Mg3Zn2 [Immm] by LDA → bulk modulus 56 GPa
tetragonal Ba₃Mg₂Zn [No. 123], (101)-oriented surface, slab thickness = 11.7 Å by r2SCAN → density of states within about 0.2 eV of the Fermi level 1.015 states/eV per atom
tetragonal RhNi₃Al₄ [No. 123], (110)-oriented surface, slab thickness = 4.1 Å by HSE06 (remark: doubtful: it includes the strain energy of another functional's geometry) → surface energy 1.89 J/m²
layered LiRhO₂, (112̄0)-oriented surface, slab thickness = 9.1 Å by rSCAN → electron affinity 4.39 eV
ZrTa2WC4 [R3m], (11-20) surface, 7.9 Å film by HSE03 → theoretical band gap 0.00 eV
Cs3SO4F [P-43m], Se substituting for F, 1 in 4 by r2SCAN (remark: doubtful: differences from other cells or methods may come from unequal k-meshes, smearings or other settings) → largest spin moment on one atom 0.777 μB
B2 ZrCo, (110)-oriented surface, slab thickness = 11.1 Å by EAM (force field) (remark: not the ground state) → surface energy 1.99 J/m²
trigonal ZrRuI₆ [No. 157], neutral point defect Ruᵢ, 24-atom supercell, elemental reference states by r2SCAN (remark: doubtful: it includes the strain energy of another functional's geometry) → defect formation energy 2.56 eV
tetragonal La₂Pd₄Ge₃As [No. 99], neutral point defect As_Ge (site 3 of 3), 30-atom supercell, elemental reference states by PBEsol → defect formation energy -0.09 eV
MoReS3Se [Cm], neutral S vacancy (site 3 of 6), 24-atom cell, from the pure elements by PET-MAD-S 1.6 (machine-learned potential) (remark: doubtful: it includes the strain energy of another functional's geometry) → defect formation energy 1.86 eV
tetragonal NaCuC₂ [No. 123], (110)-oriented surface, slab thickness = 10.5 Å by HSE06 → theoretical smallest direct gap 2.582 eV
wurtzite-derived ZnSiN₂, point defect Co_Zn, substitution level 1/8 by MACE-MPA-0 (machine-learned potential) → substitution energy 2.04 eV
monoclinic Hf₃Ta₂S₂Se₈ [No. 8] by r²SCAN+D3(BJ) → density of states within about 0.4 eV of the Fermi level 0.282 states/eV per atom
trigonal Ti₆O [No. 163], point defect Se_O, substitution level 1/6 by r2SCAN → lattice constant a 5.132 Å, lattice constant c 9.640 Å, mean distance from the doped site to its 6 nearest neighbours 2.388 Å, change in volume per atom 3.185 %
monoclinic TaW₂Mo₄ [No. 8], (010)-oriented surface, slab thickness = 7.9 Å by HSE12s → work function 4.03 eV
CaAuZn₃, (100) slab, approximately 8 Å thick, with Cu on the outermost Au sites by r2SCAN → work function 3.53 eV